DFT results

According to BEEF-vdW, Rh7IrAl8 [P4/mmm, tetragonal] (compare: elements) has an E_f (BEEF-vdW) of -1.066 eV/atom and a BEEF-vdW ensemble spread in E_form of 0.077 eV/atom.

According to r2SCAN+rVV10, LaBi2ScO6 [Pc, monoclinic] has a computed minimum vertical gap between the valence and conduction bands of 3.25 eV.

At the HSE06, with r2SCAN's spin-orbit correction level, In13P11S3 [Cc] shows a computed cell absorber Eg of 1.52 eV.

According to r2SCAN+rVV10, ScWP2 [P3, trigonal] has a volume of 16.8 Å3/atom.